Simulation summary

- FePtB in Cmcm, no spin: r2SCAN heat of formation -0.06 eV atom⁻¹
- RhAs in Pnma, (011) surface, sites: 1: RPA, on RPBE's structures O adsorption energy (RPA) 1.48 eV, ΔE$_{ads}$ of OH at the RPA level 0.40 eV, adsorption energy difference (O minus OH) in the random phase approximation 1.08 eV
- Zr$_{16}$AsO$_{31}$ in P1: r2SCAN calculated density 5.73 g/cc, decomposition energy ΔE$_{d}$ (compound minus competing phases) 112 meV/atom, cohesion energy 7.33 eV atom⁻¹
- Sc2WAl3 in R-3m, (02-21) surface: r2SCAN WF 3.75 eV
- CaGe(BO$_{3}$)$_{2}$ in R$\bar{3}$c: r2SCAN average volume per atom 10.1 Å3/atom
- (10$\bar{1}$0)-oriented AuScHf$_{2}$N$_{2}$ surface in P6$_{3}$/mmc: LDA WF 3.79 eV
- CaMn$_{2}$O$_{4}$ in Fdd2, compare: structure: RPBE against the same structure relaxed again E − E$_{ref}$ (RPBE, ref: lower-energy structure in the trial report) 7 meV/atom
- Sc$_{2}$MgC in R$\bar{3}$m: r2SCAN net magnetic moment μ 0.00 μB per atom